Computed values

Crystal & Symmetry & Case & Method & Result \\
\hline
Na2InBiCl6 & R3, rhombohedral & - & DFT (r2SCAN) & density 3.359 g/cm³; mean distance to the nearest neighbour 2.772 Å; lattice constant a 7.192 Å; lattice constant c 19.28 Å; mean distance from the Cl site to its 4 nearest neighbours 2.880 Å \\
wurtzite AlP & P63mc & -2.25% biaxial strain in the (0001) plane & GFN1-xTB (tight binding) & energy relative to the unstrained cell 11.15 meV/atom; mean in-plane stress, positive in tension -3.852 GPa \\